DFT results

Compound & Space group & System & Functional & Remark & E_bind (> 0 attractive, < 0 repulsive) [eV] \\
\hline
Mo & Im-3m, No. 229 & complex of substitutional Ti_Mo with off-centre F_Mo, 108-site supercell, 2.07 Å apart, on lattice sites 2.73 Å apart, sharing 1 host neighbour, F beside 3 Mo & PBEsol on rescaled r2SCAN geometries & the same calculation in r2SCAN missed its lab check on indium's pairs in Cu and Ag; may include binding to the vacancy beside F & 0.374 \\